monoclinic Sr2LaSbO6 [P21/c, monoclinic], neutral Sr vacancy (V_Sr), 40-atom cell by r²SCAN+rVV10 => total magnetization of the cell 2 μB, maximum local spin moment 0.246 μB